Calculations on a surface Ti atom (bonded to 4 O, and to S of the adsorbate; 1.5 Å below the adsorbate-free surface's top heavy atom) beside the adsorbed product of the step OH* + H2S → SH* + H2O on (001)-oriented anatase TiO2 after surface hydroxylation (4.7 × 10¹⁴ terminal OH groups/cm²) (adsorbed at a surface density of 0.78 × 10¹⁴ per cm²) with r2SCAN ΔSCF on r2SCAN+rVV10 geometries (remark: its lab check passed, but had no case like this; the real surface's full reconstruction is left out; the product may have lower forms; less sure for a transition metal in a compound) yield a Ti 2p3/2 core-level shift with respect to the substrate line of -0.49 eV, an initial-state contribution to the substrate-referenced titanium 2p3/2 binding-energy shift of -0.56 eV and a screening component of the substrate-referenced titanium 2p3/2 binding-energy shift of 0.07 eV. Calculations on a surface Ti atom (bonded to 5 N, and to C of the adsorbate; level with the adsorbate-free surface's top heavy atom; one of 2 alike) beside reacted NiCp2 (split into C5H5Ni (on N) and C5H5 (on Ti)) on bare TiN(100) (coverage 0.86 per nm²) with r2SCAN ΔSCF on r2SCAN+rVV10 geometries (remark: its lab check passed, but had no case like this; other products may be lower) yield a Ti 2p3/2 core-level shift with respect to the substrate line of 0.22 eV, an initial-state contribution to the substrate-referenced titanium 2p3/2 binding-energy shift of 0.33 eV and a screening component of the substrate-referenced titanium 2p3/2 binding-energy shift of -0.11 eV.